compound & case & theory & remark & result \\
\hline
α-cristobalite SiO2(101) surface with 4.9 single silanol groups/nm² & reaction O-GaMe2* + NH2 → O-GaMe(CH2)* + NH3 (hydrogen abstraction by a radical; following O-H* + GaMe3 → O-GaMe2* + CH4; the grafted Ga is bonded to one O and one OH of the surface), calculated in a cell of 1.63 square nanometers & r2SCAN+rVV10 & - & energy of the slab's highest occupied state with respect to vacuum after reaction and desorption of any gaseous byproduct -5.97 eV; slab LUMO energy relative to vacuum after the reaction step (any gaseous product removed) -2.85 eV; post-step minus pre-step surface dipole moment per cell (outward positive, any released gas excluded) -0.01 e Å \\
Si(100)-(2×1), with one NH2 and one H on each dimer, and every NH2 on the same side of the row & 1.18 nm² cell & r2SCAN+rVV10 & - & energy of the highest occupied electronic state of the slab with respect to the vacuum level -4.52 eV; LUMO energy of the slab relative to the vacuum level -3.01 eV \\
NH2/NH-terminated a-Si3N4 (4.3 NH2 nm⁻², 4.3 NH nm⁻²) & etch step (*N)2SiF2 + HCl(g) → (*N)SiClF2 + *NH (HCl breaking the Si-N back bond; once the site has reacted with 1 HF; the site also has a dative bond to *NH), at the Si that starts bonded to F at 1.64, F at 1.68, N at 1.86, N at 1.96 and N at 1.97 Å, whose 1.86 Å bond breaks, 1.16 nm² cell & r2SCAN+rVV10 & one patch of a glass that a learned potential made; one site of one small amorphous model; the surface is metastable, as it has a lower form & energy of the highest occupied state of the initial slab, referenced to vacuum -5.22 eV; lowest unoccupied orbital energy of the initial slab on the absolute vacuum scale -1.50 eV \\